Ca$_{8}$N$_{2}$P$_{2}$TeSe (Amm2)
functional: r²SCAN
average distance between Se and its 9 nearest neighbours: 3.198 angstrom